DFT results

Compound & Symmetry & System & Method & Density [g/cm³] & Cohesive energy [eV/atom] & States at Fermi level [per eV per atom] \\
\hline
CaCoGe & P4/nmm & no spin & r²SCAN & 5.09 & 3.96 & 0.613 \\